crystal & theory & remark & result \\
\hline
cubic Mg$_2$Sn(110)/cubic KBr(110) interface, fit 2 & r2SCAN+rVV10 & - & work of separation 0.566 J/m²; shortest distance across 2.92 Å; interface dipole 2.07 eV \\
hexagonal NbN(10-10)/cubic CoGa(110) interface & r2SCAN+rVV10 & - & work of separation 2.19 J/m²; shortest distance across 1.89 Å; contact potential 0.505 eV \\
P6322 BaAl2O4(0001) on P63/mmc K3Bi(0001) & r2SCAN+rVV10 with HSE06 band edges & - & valence offset (film less substrate) -3.65 eV; conduction offset (film less substrate) 1.82 eV \\
cubic Si(100)/tetragonal K$_2$HgO$_2$(001) heterostructure & r2SCAN+rVV10 with HSE06 band edges & - & valence offset (film less substrate) -0.125 eV; conduction offset (film less substrate) -2.30 eV \\
fcc Ag(111)/α-SnWO$_4$(010) interface & r2SCAN+rVV10 & - & shortest distance across 2.85 Å; interface dipole 0.590 eV \\
P212121 Ag2SiO3(010) on Pnma Ca2Si(100) & r2SCAN+rVV10 with HSE06 band edges & - & valence offset (film less substrate) -1.50 eV; conduction offset (film less substrate) -0.158 eV \\
bilayer with PtTe$_2$ on top of MoS$_2$ & r2SCAN+rVV10 with HSE06 band edges & this method failed a lab check: barrier for holes & hole barrier from the lower sheet into the upper -1.60 eV \\
stannite Ag$_2$ZnSnS$_4$(103)/tetragonal CuGaSe$_2$(103) heterostructure & r2SCAN+rVV10 with HSE06 band edges & - & valence offset (film less substrate) -0.513 eV; conduction offset (film less substrate) -0.552 eV \\